Computed values

Compound, Space group, System, Theory, Result
CoPtAl2, No. 10, +2.25% [100]/[010] shear strain, PBE, D(E) averaged from about 0.4 eV below to about 0.4 eV above E_F 0.426 states/eV per atom
WFe, Cmmm, -1% uniaxial strain along [001], revPBE, D(E) averaged from about 0.4 eV below to about 0.4 eV above E_F 0.759 states/eV per atom; highest spin moment of any atom 2.013 μB
Ag5Pb2O6, No. 162, "(11-20) biaxial strain, ε = -1%", PBE, D(E) averaged from about 0.4 eV below to about 0.4 eV above E_F 0.115 states/eV per atom; strain energy E_s 1.372 meV atom⁻¹; average in-plane stress (tensile positive) -1.270 GPa
Ba4BiAs, No. 63, "(100) biaxial strain, ε = +1.5%", WC, D(E) averaged from about 0.4 eV below to about 0.4 eV above E_F 0.553 states/eV per atom; strain energy E_s 3.891 meV atom⁻¹; average in-plane stress (tensile positive) 1.020 GPa
W3N8, Cmmm, -, SCAN, D(E) averaged from about 0.4 eV below to about 0.4 eV above E_F 0.750 states/eV per atom
NiAg11Sn3Sb, Pm, -2% biaxial strain in the (100) plane, r²SCAN, D(E) averaged from about 0.4 eV below to about 0.4 eV above E_F 0.307 states/eV per atom; strain energy E_s 4.424 meV atom⁻¹; average in-plane stress (tensile positive) -1.893 GPa
Ti6AlSiC4, No. 187, "(0001) biaxial strain, ε = -2.25%", PBE, D(E) averaged from about 0.4 eV below to about 0.4 eV above E_F 0.323 states/eV per atom
CoInCu, P3m1, -, optB88-vdW, D(E) averaged from about 0.4 eV below to about 0.4 eV above E_F 1.040 states/eV per atom; highest spin moment of any atom 1.399 μB